First-principles data

palladium platinum silicide (PdPtSi4) (Fdd2, #43) by HSE06 -> energy of mixing from PtSi2 and PdSi2 in the Pnnm structure 0.794 meV/atom